DFT results

reaction MoCp(CO)2(NO)(g) + 3 NH3(g) → Mo(s) + 4 HCN(g) + 3 CO(g) + 5 H2(g) | ωB97M-V with measured sublimation enthalpies (remark: this method missed its lab check) | reaction enthalpy at 298 K 5.42 eV
the reaction Ru(acac)3(g) + 24 O3(g) → Ru(s) + 15 CO2(g) + 21/2 H2(g) + 24 O2(g), acac: acetylacetonate | ωB97M(2) with measured sublimation enthalpies (remark: the same calculation in ωB97M-V missed its lab check) | reaction enthalpy at 298 K -93.52 eV
reaction Rh(acac)(cod)(g) + 3/4 CH3CH2OH(g) → Rh(s) + 7/4 CH2CO(g) + 5 C2H4(g) + CO(g), acac: acetylacetonate, cod: 1,5-cyclooctadiene | ωB97M-V with measured sublimation enthalpies (remark: this method missed its lab check) | reaction enthalpy at 298 K 5.03 eV